Computed values

With r2SCAN+rVV10, we obtain for C14H8AuFeN7 (C2/m) a computed band gap of 1.73 eV.
With HSE06, we obtain for monoclinic sodium yttrium indium oxide Na₃YIn₂O₆ (C2/m, monoclinic) a computed band gap of 4.05 eV.
Calculations on orthorhombic strontium aluminum molybdenum oxide Sr₄AlMoO₈ (Cmmm, orthorhombic) with HSE06 yield a computed band gap of 1.44 eV.
With HSE06, we obtain for tetragonal strontium nickel platinum silicide Sr₂NiPt₄Si₃ (P4̄m2, tetragonal) a computed band gap of 0.00 eV.